Relaxed structures from a DFT study of these cases:
- the reaction Co* + H(Me2amd)(g) → Co(Me2amd)* + H* (on O) (Me2amd = N,N'-dimethylacetamidinate) at a top Co atom (originally bonded to 5 O) on bare CoO(100)
- a top Co atom (originally bonded to 5 O) carrying 1 Me2amd (the surface has 1 H on its O atoms; Me2amd = N,N'-dimethylacetamidinate) on bare CoO(100)

They can include metastable forms and reference structures, such as a clean host or a free molecule. Learned potentials proposed many of the starting structures, and made any amorphous part.

A slab (C4Co64H10N2O64), relaxed in r2SCAN+rVV10 with the first 32 atoms held:
144
Lattice="11.9444 0 0 2.9861 11.9028 0 0 0 25" pbc="T T F"
Co 1.493 1.45 6.023
Co 4.479 1.45 6.024
Co 7.465 1.45 6.023
Co 10.451 1.45 6.024
O 2.986 2.96 6
O 5.972 2.96 6
O 8.958 2.96 6
O 11.944 2.96 6
Co 1.493 4.425 6.023
Co 4.479 4.425 6.024
Co 7.465 4.425 6.024
Co 10.452 4.425 6.024
O 2.986 5.935 6
O 5.972 5.935 6
O 8.958 5.935 6
O 11.944 5.935 6
Co 4.479 7.401 6.023
Co 7.465 7.401 6.024
Co 10.451 7.401 6.024
Co 13.438 7.401 6.024
O 2.986 8.911 6
O 5.972 8.911 6
O 8.958 8.911 6
O 11.944 8.911 6
Co 4.479 10.377 6.023
Co 7.465 10.377 6.024
Co 10.451 10.377 6.023
Co 13.438 10.377 6.024
O 2.986 11.887 6
O 5.972 11.887 6
O 8.958 11.887 6
O 11.944 11.887 6
Co 2.989 0.025 8.101
Co 5.968 0.027 8.099
Co 8.957 0.02 8.095
Co 11.946 0.023 8.096
O 1.508 1.525 8.127
O 4.474 1.525 8.132
O 7.457 1.518 8.121
O 10.45 1.509 8.108
Co 2.994 3.002 8.122
Co 5.964 3.005 8.108
Co 8.955 2.997 8.093
Co 11.947 2.996 8.093
O 1.516 4.492 8.132
O 4.463 4.493 8.123
O 7.454 4.488 8.123
O 10.452 4.484 8.107
Co 2.994 5.98 8.124
Co 5.963 5.97 8.107
Co 8.956 5.971 8.091
Co 11.949 5.975 8.09
O 4.474 7.459 8.134
O 7.458 7.46 8.114
O 10.451 7.467 8.104
O 13.454 7.456 8.126
Co 5.97 8.948 8.098
Co 11.947 8.947 8.095
Co 2.989 8.952 8.099
Co 8.958 8.95 8.093
O 4.483 10.445 8.115
O 7.467 10.444 8.115
O 10.447 10.445 8.111
O 13.437 10.438 8.111
O 2.988 0.032 10.208
O 5.971 0.04 10.207
O 8.954 0.02 10.2
O 11.941 0.02 10.193
Co 1.497 1.523 10.229
Co 4.474 1.53 10.25
Co 7.46 1.516 10.216
Co 10.447 1.506 10.212
O 5.942 3.042 10.239
O 8.953 2.982 10.19
O 11.935 2.98 10.18
Co 1.496 4.493 10.215
Co 7.47 4.489 10.233
Co 10.457 4.488 10.202
O 5.958 5.955 10.224
O 8.969 5.981 10.18
O 11.94 5.985 10.173
Co 7.475 7.468 10.207
Co 10.452 7.472 10.209
Co 13.443 7.469 10.23
O 2.982 8.964 10.2
O 5.988 8.953 10.192
O 8.961 8.958 10.194
O 11.935 8.957 10.19
Co 4.48 10.444 10.219
Co 7.466 10.445 10.221
Co 10.449 10.445 10.216
Co 13.434 10.441 10.219
O 3.021 3.034 10.329
Co 4.463 4.517 10.262
O 3.021 5.984 10.337
Co 4.478 7.472 10.254
O 1.378 4.521 12.228
Co 5.967 0.041 12.306
Co 2.974 0.059 12.297
Co 8.972 0.079 12.3
Co 11.922 0.074 12.293
O 1.444 1.501 12.315
O 7.489 1.507 12.336
O 10.442 1.566 12.328
Co 6.067 2.908 12.319
Co 9.008 3.071 12.284
Co 11.929 3.057 12.283
O 7.569 4.522 12.295
O 10.465 4.537 12.303
Co 8.985 6.026 12.286
Co 11.906 6.049 12.275
Co 6.065 6.128 12.299
O 7.507 7.513 12.307
O 10.445 7.505 12.32
O 4.517 7.562 12.315
O 13.391 7.571 12.3
Co 2.99 9.007 12.298
Co 5.957 9.025 12.293
Co 8.966 9.009 12.293
Co 11.937 9.028 12.296
O 4.47 10.487 12.318
O 7.457 10.455 12.325
O 10.447 10.469 12.322
O 13.434 10.496 12.329
O 4.489 1.493 12.351
Co 2.9 2.953 12.464
O 4.842 4.506 12.548
Co 2.812 6.013 12.459
H 4.429 4.586 13.425
N 2.904 3.411 14.449
N 3.003 5.729 14.42
H 3.579 7.708 14.592
H 3.209 1.369 14.662
C 2.77 4.577 15.067
C 2.756 2.189 15.225
C 3.055 6.961 15.193
H 1.705 1.922 15.4
H 2.059 7.359 15.426
H 3.61 6.856 16.131
H 3.268 2.231 16.191
C 2.374 4.612 16.525
H 1.708 3.785 16.764
H 1.87 5.542 16.771
H 3.25 4.527 17.174
